Simulation summary

crystal  space group  system  method  remark  result
Ga3Al3PSb5  P3m1, trigonal  neutral Ga-site vacancy (VGa) (site 2 of 3), 36-atom cell  HSE06  doubtful: the step to a band edge, which was taken from another method's bands, may not hold here  calculated energy separation between the highest filled and lowest empty states 0.000 eV
HfZr3O8  I-42m, tetragonal  neutral Hf-on-Zr antisite defect (HfZr) (site 2 of 2), 24-atom cell  PBEsol  -  mean outward relaxation of the nearest neighbours around the defect 0.007 Å; largest displacement magnitude among host-lattice atoms 0.023 Å